{"formula": "w-aluminium nitride", "case": "interstitial carbon, charge +1, spin 1/2, about Cs symmetry, nucleus: Al with 3 N at 1.85 to 1.86 Å and 1 C at 1.95 Å, 2.72 Å from the atom with the most spin, mean of 2 alike", "xc": "HSE06", "remark": "the isotropic part lacks core polarization", "²⁷Al isotropic hyperfine coupling constant [MHz]": 130, "axial part b of the aluminum-27 hyperfine interaction (A∥ = A_iso + 2b) [MHz]": 14.8}
{"formula": "α-Al2O3", "sg": "R-3c", "case": "interstitial Al, charge -2, spin 1/2, about C3 symmetry, nucleus: Al with 3 O at 1.81 Å and 1 Al at 2.25 Å, 4.67 Å from the atom with the most spin", "xc": "HSE06", "remark": "the state is in doubt; the isotropic part lacks core polarization", "²⁷Al isotropic hyperfine coupling constant [MHz]": 15.2, "axial part b of the aluminum-27 hyperfine interaction (A∥ = A_iso + 2b) [MHz]": 1.17}